Simulation summary

diamond cubic silicon (Fd-3m, No. 227), substitutional Mg atom (Mg_Si), charge 0, spin 1, about C3v symmetry, nucleus: Si with 4 Si at 2.35 to 2.36 Å, 5.81 Å from the atom with the most spin, mean of 6 alike; HSE06 (remark: the isotropic part lacks core polarization); Fermi-contact hyperfine coupling a for silicon-29 -2.90 MHz; axial spin-dipolar term b of the ²⁹Si A-tensor (A∥ = a_iso + 2b) -1.13 MHz